Computed values

crystal	method	remark	result
YPt<sub>3</sub>(100) with a PtSi(011) overlayer	r2SCAN+rVV10	-	work of separation 3.90 J/m²; shortest distance across 2.28 Å; contact potential -0.324 eV
PbI<sub>2</sub>(0001) [4H polytype] with a BaO<sub>2</sub>H<sub>2</sub>(10-1) overlayer	r2SCAN+rVV10	-	work of separation 0.344 J/m²; shortest distance across 2.25 Å; interface dipole -1.51 eV
cubic TaN(100) with a Mg(10-10) overlayer	r2SCAN+rVV10	-	work of separation 1.55 J/m²; shortest distance across 2.16 Å; contact potential 0.533 eV
Pm-3m PbTiO3(110) on Fd-3m Ag2MoO4(110)	r2SCAN+rVV10	-	work of separation 1.09 J/m²; shortest distance across 2.03 Å; interface dipole -0.815 eV
TiC(100) with a Nb<sub>3</sub>B<sub>2</sub>(100) overlayer, fit 2	r2SCAN+rVV10	-	work of separation 3.40 J/m²; shortest distance across 1.58 Å; contact potential -0.00405 eV
CaTiO<sub>3</sub>(100) with a RbH(110) overlayer	r2SCAN+rVV10	-	work of separation 0.944 J/m²; shortest distance across 1.93 Å; interface dipole -2.70 eV
Immm Nb3B4(001) on Pca21 HfO2(100)	r2SCAN+rVV10	this method failed a lab check: work of separation	work of separation 2.55 J/m²
Im-3m Na(110) on Pm-3m FeRh(110), fit 3	r2SCAN+rVV10	-	work of separation 1.46 J/m²; shortest distance across 2.76 Å; contact potential -2.00 eV
Fd-3m TiW(111) [bcc (111)] on P21/m In6S7(001)	r2SCAN+rVV10	this method failed a lab check: work of separation	work of separation 3.28 J/m²
MoSe<sub>2</sub>(0001) with a Ca<sub>3</sub>SiO(110) overlayer	r2SCAN+rVV10	-	work of separation 0.689 J/m²; shortest distance across 2.56 Å; interface dipole -1.71 eV
Ag<sub>3</sub>AsS<sub>3</sub>(11-20) with a PbS(100) overlayer	r2SCAN+rVV10	-	work of separation 0.543 J/m²; shortest distance across 2.48 Å; interface dipole -0.943 eV
C2/c LuNbO4(22-1) on R-3m Cs2O(0001), fit 2	r2SCAN+rVV10	-	work of separation 0.350 J/m²; shortest distance across 2.98 Å; interface dipole 2.11 eV
t-ZrO<sub>2</sub>(101) with a Lu(0001) overlayer	r2SCAN+rVV10	this method failed a lab check: work of separation	work of separation 2.65 J/m²
HgCdO<sub>2</sub>(11-1) with a hexagonal BN(0001) overlayer	r2SCAN+rVV10	-	work of separation 0.460 J/m²; shortest distance across 1.61 Å; interface dipole 0.363 eV
Ta<sub>5</sub>N<sub>6</sub>(10-10) with a HfSi(210) overlayer	r2SCAN+rVV10	-	work of separation 3.95 J/m²; shortest distance across 2.28 Å; contact potential 0.177 eV
W(110)–MgWO<sub>4</sub>(010) (wolframite structure) interface	r2SCAN+rVV10	this method failed a lab check: a work of adhesion's change between two substrates	work of separation 1.17 J/m²; work of adhesion (at most twice the metal's surface energy) 1.17 J/m²; contact angle 134 degrees
Co(0001) on CaF2(110) (fluorite structure)	r2SCAN+rVV10	this method failed a lab check: a work of adhesion's change between two substrates	work of separation 0.530 J/m²; work of adhesion (at most twice the metal's surface energy) 0.530 J/m²; contact angle 142 degrees
CuSbS<sub>2</sub>(100) with an Yb(100) overlayer	r2SCAN+rVV10	this method failed a lab check: work of separation	work of separation 4.00 J/m²
In<sub>4</sub>Sn<sub>3</sub>O<sub>12</sub>(001) with a LaH<sub>2</sub>(111) overlayer	r2SCAN+rVV10	this method failed a lab check: work of separation	work of separation 2.54 J/m²
Pm-3m PdCu3(100) on Pm-3m CuAu3(100)	r2SCAN+rVV10	-	work of separation 3.28 J/m²; shortest distance across 2.45 Å; contact potential -0.237 eV
AgCd<sub>2</sub>GaS<sub>4</sub>(100) with a hexagonal CdS(11-20) overlayer, fit 2	r2SCAN+rVV10	-	work of separation 1.10 J/m²; shortest distance across 2.48 Å; interface dipole -0.165 eV
BaAgSb(0001) with a PdTe<sub>2</sub>(0001) overlayer	r2SCAN+rVV10	this method failed a lab check: work of separation	work of separation 0.695 J/m²
WC(10-10) with a MnIr(101) overlayer	r2SCAN+rVV10	-	work of separation 4.97 J/m²; shortest distance across 1.99 Å; contact potential -0.530 eV
Ga(010)–TaN-terminated TaN(11−21) (ε-TaN structure) interface	r2SCAN+rVV10	-	work of separation 2.33 J/m²; work of adhesion (at most twice the metal's surface energy) 2.33 J/m²; spacing 1.85 Å
TiSi(001) with a Sn(100) overlayer	r2SCAN+rVV10	-	work of separation 1.60 J/m²; shortest distance across 2.70 Å; contact potential 0.101 eV
SrO(100) with a TiW(100) [bcc (100)] overlayer	r2SCAN+rVV10	this method failed a lab check: work of separation	work of separation 1.26 J/m²
GaAs(111)B with a KYS<sub>2</sub>(0001) overlayer, fit 2	r2SCAN+rVV10	-	work of separation 0.699 J/m²; shortest distance across 2.36 Å; interface dipole -3.88 eV
trigonal SiO<sub>2</sub>(01-11) with a CdSnP<sub>2</sub>(110) overlayer	r2SCAN+rVV10	-	work of separation 0.551 J/m²; shortest distance across 1.65 Å; interface dipole 0.0324 eV
PbSe(100) with a BeSe(110) overlayer, fit 3	r2SCAN+rVV10	-	work of separation 0.262 J/m²; shortest distance across 3.40 Å; interface dipole -0.0824 eV
Ru<sub>2</sub>B<sub>3</sub>(10-10) with a PdCoO<sub>2</sub>(01-12) overlayer	r2SCAN+rVV10	-	work of separation 3.10 J/m²; shortest distance across 1.44 Å; contact potential -0.0978 eV
BeO(0001)A with a rhombohedral LaAlO<sub>3</sub>(0001) overlayer	r2SCAN+rVV10	-	work of separation 1.89 J/m²; shortest distance across 1.63 Å; interface dipole -0.794 eV
Cu(001)–HfO<sub>2</sub>(101) (tetragonal zirconia structure) interface	r2SCAN+rVV10	this method failed a lab check: a work of adhesion's change between two substrates	work of separation 1.08 J/m²; work of adhesion (at most twice the metal's surface energy) 1.08 J/m²; contact angle 118 degrees